Simulation summary

Compound, Symmetry, Functional, Correction by diffusion Monte Carlo to the cohesive energy [eV per atom]
H2SO4 (sulfuric acid), C2/c, "diffusion Monte Carlo on cohesion (with LDA's fixed nodes, against r2SCAN+rVV10)", -0.13
BaCaBe4P4, Cmmm, "diffusion Monte Carlo on cohesion (with LDA's fixed nodes, against r2SCAN)", -0.25
Be3P2 (beryllium phosphide), P4_2/nmc, "diffusion Monte Carlo on cohesion (with LDA's fixed nodes, against r2SCAN)", -0.28
YScO3 (yttrium scandate), R3c, "diffusion Monte Carlo on cohesion (with LDA's fixed nodes, against r2SCAN)", 0.06
anti-K2NiF4-type Ca4P2O, -, "diffusion Monte Carlo on cohesion (with LDA's fixed nodes, against r2SCAN)", -0.22
BeAl2O4, Pnma, "diffusion Monte Carlo on cohesion (with LDA's fixed nodes, against r2SCAN)", -0.06
T2-MgAl2C2, -, "diffusion Monte Carlo on cohesion (with LDA's fixed nodes, against r2SCAN)", -0.06
ScOCl (scandium oxychloride), Pmmn, "diffusion Monte Carlo on cohesion (with LDA's fixed nodes, against r2SCAN+rVV10)", -0.27
H5BNCl, Cmc2_1, "diffusion Monte Carlo on cohesion (with LDA's fixed nodes, against r2SCAN+rVV10)", -0.02
rock-salt MgSe, Fm-3m, "diffusion Monte Carlo on cohesion (with LDA's fixed nodes, against r2SCAN)", -0.02
ClF (chlorine monofluoride), P2_1/c, "diffusion Monte Carlo on cohesion (with LDA's fixed nodes, against r2SCAN+rVV10)", -0.31
CaZrTeO6, P321, "diffusion Monte Carlo on cohesion (with LDA's fixed nodes, against r2SCAN)", -0.18
LiBeSb, P63mc, "diffusion Monte Carlo on cohesion (with LDA's fixed nodes, against r2SCAN+rVV10)", -0.25
Na2MgCl4, Pbam, "diffusion Monte Carlo on cohesion (with LDA's fixed nodes, against r2SCAN)", 0.04
LiScSi, F-43m, "diffusion Monte Carlo on cohesion (with LDA's fixed nodes, against r2SCAN+rVV10)", -0.29
zinc-blende boron phosphide, F-43m, "diffusion Monte Carlo on cohesion (with LDA's fixed nodes, against r2SCAN)", -0.08
NaSc2O2N, P-3m1, "diffusion Monte Carlo on cohesion (with LDA's fixed nodes, against r2SCAN)", -0.03
CaTe2O5, P2_1/c, "diffusion Monte Carlo on cohesion (with LDA's fixed nodes, against r2SCAN)", -0.31
Cs2NaLi2I5, C2/m, "diffusion Monte Carlo on cohesion (with LDA's fixed nodes, against r2SCAN+rVV10)", 0.03
Mg2TeO5, C2/c, "diffusion Monte Carlo on cohesion (with LDA's fixed nodes, against r2SCAN)", -0.20
Ca4Sb2Te, I-42d, "diffusion Monte Carlo on cohesion (with LDA's fixed nodes, against r2SCAN+rVV10)", -0.37
BaSe2 (barium diselenide), C2/c, "diffusion Monte Carlo on cohesion (with LDA's fixed nodes, against r2SCAN)", 0.01
ordered CsI0.5Br0.5, R-3m, "diffusion Monte Carlo on cohesion (with LDA's fixed nodes, against r2SCAN)", 0.16
monoclinic arsenic selenide, P2_1/c, "diffusion Monte Carlo on cohesion (with LDA's fixed nodes, against r2SCAN)", -0.01